Calculated properties

| Compound | Space group | Functional | Electronic density of states near the Fermi level (within about 0.2 eV) [states/eV per atom] | Hill shear modulus [GPa] | Hill Young's modulus EH [GPa] | C11 [GPa] | C12 [GPa] | C13 [GPa] |
|---|---|---|---|---|---|---|---|---|
| La2AgIn3 | P3m1 | HSE06 hybrid DFT | 0.136 | 38.48 | 94.38 | 114.9 | 44.81 | 32.54 |